Simulation summary

| Crystal | Space group | System | Functional | Remark | Result |
|---|---|---|---|---|---|
| polar orthorhombic hafnia | - | neutral oxygen monovacancy (V_O) (on the site with bonds of Hf 2.12, Hf 2.14, Hf 2.23, Hf 2.24 Å), q = 0 | DFT-r2SCAN | this method missed its lab check | formation energy (against half a free O2 molecule) 6.57 eV |
| TiP2O6F2 | P-3m1, no. 164 | (0001)-oriented surface, terminated by F over P | r2SCAN+rVV10 | - | cleavage energy 18.9 meV/Å²; tensile surface stress averaged over directions 0.2 N/m |
| Y6MoO12 | R-3 | interstitial H | DD-RSH-CAM | further charges may be stable | emission width at 300 K (hole capture at charge 0) 0.74 eV |
| NiPt3 | Cmmm, no. 65 | (001)-oriented surface, terminated by NiPt over 2 Pt | DFT-r2SCAN | - | work function 4.85 eV |